DFT results

## reactant complex of the gas-phase abstraction Al(CH3CH(CH3)O)(CH3)2 + H → Al(CH3C(CH3)O)(CH3)2 + H2, S = 1/2
ωB97X-D3(BJ) results
entropy at 298 K and 1 bar relative to the separated reactants: -93.9 J/(mol K)
Al-H distance (additional bond between the two reactants): 1.60 Å
Al-H Mayer bond order (additional bond between the two reactants): 0.95
total Hirshfeld charge on the first reactant's atoms: 0.18 e
net spin population on the first reactant's atoms: 0.97

## the product complex of the gas-phase ligand exchange WH(CH3)5 + AlH3 → WH2(CH3)4 + AlH2(CH3), singlet
ωB97X-D3(BJ) results
entropy at 298 K and 1 bar relative to the separated reactants: -155.0 J/(mol K)
W-Al distance (additional bond between the two reactants): 2.72 Å
W-Al Mayer bond order (additional bond between the two reactants): 0.56
W-H distance (additional bond between the two reactants): 1.80 Å
W-H Mayer bond order (additional bond between the two reactants): 0.55
H-Al distance (additional bond between the two reactants): 1.74 Å

## reactant complex of the gas-phase abstraction Pt(MeCp)(CH3)3 + CF3 → Pt(cyclo[C(CH2)CHCHCHCH])(CH3)3 + CHF3, S = 1/2
ωB97X-D3(BJ) results
entropy at 298 K and 1 bar relative to the separated reactants: -143.3 J/(mol K)
total Hirshfeld charge on the first reactant's atoms: -0.05 e
net spin population on the first reactant's atoms: 0.01

## entrance-channel complex of the gas-phase Al(C2H5)3 + SiCl(CH3)3 → Al(C2H5)2Cl + Si(CH2CH3)(CH3)3 exchange reaction, spin singlet
ωB97X-D3(BJ) results
entropy at 298 K and 1 bar relative to the separated reactants: -174.5 J/(mol K)
total Hirshfeld charge on the first reactant's atoms: -0.26 e

## intermediate of the gas-phase protolysis IrCl(CO)3 + CH3CH(CH3)OH → Ir(CH3CH(CH3)O)(CO)3 + HCl, singlet, whose only reacting bonds are the old H-O and the new Ir-O, off the path
ωB97X-D3(BJ) results
entropy at 298 K and 1 bar relative to the separated reactants: -172.7 J/(mol K)
total Hirshfeld charge on the first reactant's atoms: -0.12 e

## pre-reaction complex of the gas-phase abstraction Sc(N(CH3)2)3 + NH2 → Sc(CH3NCH2)(N(CH3)2)2 + NH3, S = 1/2
ωB97X-D3(BJ) results
entropy at 298 K and 1 bar relative to the separated reactants: -129.8 J/(mol K)
Sc-N distance (additional bond between the two reactants): 2.03 Å
Sc-N Mayer bond order (additional bond between the two reactants): 0.94
total Hirshfeld charge on the first reactant's atoms: 0.29 e
net spin population on the first reactant's atoms: 0.99

## intermediate in the homogeneous gas-phase conversion of Ta(OH)3I2 and H2O into Ta(OH)4I and HI via protolysis, on the singlet surface, old H-O bond retained and new Ta-O bond formed, other reacting bonds absent
ωB97X-D3(BJ) results
entropy at 298 K and 1 bar relative to the separated reactants: -151.5 J/(mol K)
total Hirshfeld charge on the first reactant's atoms: -0.13 e

## an intermediate of the gas-phase ligand exchange Hf(N(CH3)2)4 + Al(CH3)2Cl → Hf(N(CH3)2)3Cl + Al(N(CH3)2)(CH3)2, singlet, with both the old and the new bonds
ωB97X-D3(BJ) results
entropy at 298 K and 1 bar relative to the separated reactants: -219.7 J/(mol K)
total Hirshfeld charge on the first reactant's atoms: 0.14 e